Calculated properties

compound  system  method  remark  calculated band gap [eV]
parallel-stacked bilayer WSi2N4 (AbBcBbA BcCaCcB)  biaxial strain of -4%, stacking sequence read from the bottom up, capital letters denote anions  LDA  not checked against measurements  2.4